formula, system, functional, remark, mean energy of the lowest minority-spin Nb d level in the conduction band (above the valence band edge) [eV], bottom of the lowest minority-spin Nb d level in the conduction band (above the valence band edge) [eV], top of the lowest minority-spin Nb d level in the conduction band (above the valence band edge) [eV], filling of the lowest minority-spin Nb d level in the conduction band [%], share on Nb of the lowest minority-spin Nb d level in the conduction band [%]
R3m InGaZnO4 with 11.1% of the In atoms replaced by Nb (1.4×10²¹ cm⁻³), "crystal with Ga and Zn in separate layers, periodic array of neutral dopants, at the undoped r2SCAN lattice, site symmetry m, no spin-orbit coupling", HSE06 on r2SCAN geometries, "not checked against measurements; another form is close in energy, and other methods may prefer it", 5.03, 4.94, 5.12, 0.0, 71